According to PET-OMat-S (machine-learned potential), YbNbO4 (I41/amd) has a lowest optical-branch frequency at the BZ center (negative for an imaginary mode) of 62.18 1/cm. At the HSE06+D3 level, rhombohedral COS (R3m) (at 3 GPa) shows a lowest optical-branch frequency at the BZ center (negative for an imaginary mode) of 141.4 1/cm.